DFT results

Calculations on a Ga atom (neighbours O at 1.95, 1.96, 1.98 and 2.12 Å; H at 1.55 Å; nearest metal Ga at 2.82 Å; 1.55 Å from the defect) at interstitial H (charge -1; as H on metal; nearest metals Ga at 1.5 Å, Zn at 2.1 Å, Ga at 2.7 Å, Zn at 2.9 Å and Ga at 3.1 Å) in amorphous Ga-Zn oxide (Ga:Zn = 1:1) with DFT (r2SCAN) (remark: not checked against measurements; a learned potential made the glass; usually not the lowest form at this charge; includes a lasting rearrangement of the glass; without the cell's charged background, about 0.2 eV higher per unit of positive charge; with the core hole its sign may differ) yield an initial-state Ga 1s core-level shift (CLS) from the mean Ga binding energy in the defect-free film of 0.03 eV and an initial-state gallium 1s core-electron binding energy minus that of the same atom without the defect of -0.30 eV. With DFT (r2SCAN), we obtain for a Ga atom (bonded to 4 O; 3.33 Å from the defect) at interstitial H (charge +1; as a hydroxyl; nearest metals Ga at 2.3 Å, Ga at 2.4 Å, Ga at 2.6 Å, Ga at 3.3 Å and Ga at 3.3 Å) in amorphous ternary oxide containing gallium and zinc in a mole ratio of 2 to 1 (remark: not checked against measurements; a learned potential made the glass; without the cell's charged background, about 0.2 eV higher per unit of positive charge; with the core hole its sign may differ) an initial-state Ga 1s core-level shift (CLS) from the mean Ga binding energy in the defect-free film of 0.29 eV and an initial-state gallium 1s core-electron binding energy minus that of the same atom without the defect of 0.01 eV.